GGA-PBEsol gives neutral antisite silver on the selenium sublattice (3-fold site) in a sheet of AgBSe2 (32-atom cell) an out-of-plane distance between the outermost atoms of 3.973 Å and a mean outward NN displacement Δr around the defect of 0.045 Å.